We ran DFT (r2SCAN) on an In atom (bonded to 5 O; 3.95 Å from the defect) at interstitial H (charge +1; as a hydroxyl; nearest metals In at 2.4 Å, In at 2.6 Å, Ga at 2.9 Å, In at 3.0 Å and Ga at 3.1 Å) in amorphous InGaZnO4 (remark: not checked against measurements; a learned potential made the glass; without the cell's charged background, about 0.2 eV higher per unit of positive charge; with the core hole its sign may differ) and found that its initial-state In 1s binding-energy shift (relative to its element's mean in the defect-free film) is 0.28 eV and its initial-state In 1s binding-energy shift (relative to the same atom without the defect) is 0.01 eV.